With GGA-PBEsol, we obtain for TaRuNiAl in P4mm a bulk modulus K of 211 GPa.
With MACE-MPA-0 (machine-learned potential), we obtain for tetragonal TiSiC₂ in P4̄m2 a C44 of 79.54 GPa, a ν (Hill average) of 0.340, a polycrystalline P-wave velocity of 8.416 km/s, a polycrystalline shear wave velocity of 4.143 km/s and an elastic Debye temperature θD of 608.1 K.
Calculations on Ba2ZnTeO6 in Fm-3m with GGA-PBEsol yield a lowest zone-center optical phonon frequency (negative if imaginary) of 99.05 cm-1, a directionally averaged lattice thermal conductivity κL at 300 K of 3.874 W/(m K) and a lattice thermal conductivity (κxx + κyy + κzz)/3 at 300 K with one isotope per element of 3.907 W/(m K).
Calculations on cubic BaO in Fm3̄m (on the lattice of SrO) with LDA yield a directional harmonic mean hole mass ⟨1/mh*⟩⁻¹ of 0.743 m₀.
Calculations on tetragonal PtS (-1% biaxial strain in the (001) plane) with GGA-PBEsol yield a polycrystalline shear modulus in the Voigt-Reuss-Hill approximation of 33.53 GPa, a modulus of elasticity (Hill average) of 93.84 GPa, a C11 of 214.3 GPa, a C12 of 71.70 GPa and a C13 of 147.9 GPa.
With r²SCAN, we obtain for HfTiN2 in P-6m2 a cell volume per atom of 10.6 Å^3/atom.
Calculations on BAs in F-43m (on the lattice of BP) with GGA-PBEsol yield a ⟨dNN⟩ of 1.958 Å and a mean bond length between the As site and its 4 nearest neighbours of 1.958 Å.
With GGA-PBEsol, we obtain for trigonal TaGaN₂ in P3m1 an elastic Debye temperature θD of 391.7 K.